formula & symmetry & functional & result \\
\hline
rhombohedral intermetallic NaLi$_2$Bi & R3m & PBEsol & polycrystalline shear modulus in the Voigt-Reuss-Hill approximation 12.21 GPa; E$_{VRH}$ 29.26 GPa; C$_{11}$ 58.45 GPa; C$_{12}$ 10.79 GPa; C$_{13}$ 3.22 GPa; C$_{33}$ 18.37 GPa \\
cubic Ca$_2$CdH$_6$ (calcium cadmium hydride) & Fm-3m & PBEsol & polycrystalline shear modulus in the Voigt-Reuss-Hill approximation 33.60 GPa; E$_{VRH}$ 82.05 GPa; C$_{11}$ 89.63 GPa; C$_{12}$ 28.70 GPa; C$_{44}$ 35.87 GPa \\
Ti3WIn2 & P4/mmm & PET-MAD-S 1.6 (machine-learned potential) & polycrystalline shear modulus in the Voigt-Reuss-Hill approximation 46.22 GPa; E$_{VRH}$ 121.1 GPa; C$_{11}$ 157.6 GPa; C$_{12}$ 89.80 GPa; C$_{13}$ 83.25 GPa; C$_{33}$ 133.8 GPa \\
AgCs2GaF6 & P-3m1 & PET-MAD-S 1.6 (machine-learned potential) & polycrystalline shear modulus in the Voigt-Reuss-Hill approximation 11.17 GPa; E$_{VRH}$ 28.40 GPa; C$_{11}$ 36.09 GPa; C$_{12}$ 12.55 GPa; C$_{13}$ 4.26 GPa; C$_{33}$ 78.45 GPa \\